DFT results

We ran AMSET (on r2SCAN's bands) on hexagonal ClRhS [P63mc] (light: 405, lifetime: 1, gap: G0W0, bands: semilocal) and found that its mobility of electrons in the cell is 16.4 cm²/(V s) and its mobility of holes in the cell is 9.9 cm²/(V s).
When rhombohedral Al2As4Ga2SZn [R3m] (light: 638, lifetime: 1, gap: HSE06, bands: semilocal) is calculated with AMSET (on r2SCAN's bands), the mobility of electrons in the cell is 1322.2 cm²/(V s) and the mobility of holes in the cell is 201.8 cm²/(V s).
We ran AMSET (on r2SCAN's bands) on β-lead monoxide [Pbcm] (light: 450, lifetime: 1, gap: G0W0, bands: semilocal) and found that its mobility of electrons in the cell is 74.8 cm²/(V s) and its mobility of holes in the cell is 2.5 cm²/(V s).
When hexagonal ordered InTe0.5Se0.5 [P-6m2] is calculated with AMSET (on r2SCAN's bands), the mobility of electrons in the cell is 863.9 cm²/(V s) and the mobility of holes in the cell is 223.5 cm²/(V s).
When monoclinic S7Te [P21] (light: 450, lifetime: 1, gap: HSE06, bands: semilocal) is calculated with AMSET (on r2SCAN's bands), the mobility of electrons in the cell is 22.3 cm²/(V s) and the mobility of holes in the cell is 12.7 cm²/(V s).
When tetragonal ordered CuIn0.4Ga0.6S2 [I-4] (light: 638, lifetime: 1, gap: HSE06, bands: semilocal) is calculated with AMSET (on r2SCAN's bands), the mobility of electrons in the cell is 695.7 cm²/(V s) and the mobility of holes in the cell is 37.5 cm²/(V s).
We ran AMSET (on r2SCAN's bands) on tetragonal ordered Mg0.25Zn0.75Se [I-42m] and found that its mobility of electrons in the cell is 335.9 cm²/(V s) and its mobility of holes in the cell is 26.9 cm²/(V s).
We ran AMSET (on r2SCAN's bands) on chalcopyrite lithium indium telluride (light: lamp, lifetime: 1, gap: HSE06, bands: semilocal, shift: -0.3) (remark: with an input set by hand) and found that its mobility of electrons in the cell is 124.6 cm²/(V s) and its mobility of holes in the cell is 29.9 cm²/(V s).